Simulation summary

## Zn3Sn2O7 (Cmc21), neutral Sn vacancy, 48-atom cell, from the pure elements
r2SCAN results
defect formation energy: 10.95 eV

## Ba1 Pd6 Si4 (P-6m2), Va_Pd⁰ center (11-fold site), 33-atom supercell, elemental reference states
HSE06 results
remark: doubtful: it includes the strain energy of another functional's geometry
defect formation energy: 2.34 eV

## Ga4 Pt3 Sn1 Sr2 (P-4m2), Va_Ga⁰ center (site 1 of 3), 30-atom supercell, elemental reference states
r2SCAN results
defect formation energy: 1.75 eV

## chalcopyrite GaAlAs2, Ga_As⁰ center, 40-atom supercell, elemental reference states
r2SCAN results
defect formation energy: 2.99 eV

## Hf1 Rh1 Sn1 (P-62c), Va_Sn⁰ center, 36-atom supercell, elemental reference states
PET-OMat-S (machine-learned potential) results
defect formation energy: 2.47 eV

## B1 Ca2 Ir1 (R3m), Va_B⁰ center, 28-atom supercell, elemental reference states
PET-MAD-S 1.6 (machine-learned potential) results
defect formation energy: 1.17 eV

## Cd4SnS3Te2 (Cm), neutral Cd vacancy (site 4 of 4), 30-atom cell, from the pure elements
r2SCAN+SOC results
remark: doubtful: it includes the strain energy of another functional's geometry
defect formation energy: 0.66 eV

## BaZnGa (P-6m2), neutral Ga vacancy, 24-atom cell, from the pure elements
PET-OMat-S (machine-learned potential) results
defect formation energy: 0.94 eV

## In3 Se4, Va_Se⁰ center (6-fold site) in a sheet, 28-atom cell, In-rich growth conditions
MACE-MPA-0 (machine-learned potential) results
defect formation energy: 0.75 eV

## Al1 In1 Se2 (Cc), Va_Al⁰ center, 32-atom supercell, elemental reference states
MACE-MPA-0 (machine-learned potential) results
defect formation energy: 1.57 eV

## Al1 In2 P3 (C2221), P_Al⁰ center, 24-atom supercell, elemental reference states
r2SCAN+D3(BJ) results
remark: doubtful: it includes the strain energy of another functional's geometry
defect formation energy: 3.52 eV

## Al1 In1 Mg6 (P4/mmm), Va_In⁰ center, 32-atom supercell, elemental reference states
PET-OMAD-S (machine-learned potential) results
defect formation energy: 1.21 eV

## Cr2 N1 Rh1 (P-6m2), Va_Rh⁰ center, 36-atom supercell, elemental reference states
SOGGA results
remark: doubtful: it includes the strain energy of another functional's geometry
defect formation energy: 3.68 eV

## Ca1 Mg6 Y1 (P4/mmm), Y_Ca⁰ center, 32-atom supercell, elemental reference states
PET-OMAD-S (machine-learned potential) results
defect formation energy: -0.16 eV

## C1 Si1 Ti1 V1 (Pmm2), Va_Ti⁰ center (4-fold site), 32-atom supercell, elemental reference states
r2SCAN results
defect formation energy: 3.55 eV

## As1 Br2 Cl1 Sr3 (P4/mmm), Cl_Br⁰ center, 28-atom supercell, elemental reference states
optPBE-vdW results
remark: doubtful: it includes the strain energy of another functional's geometry
defect formation energy: -0.40 eV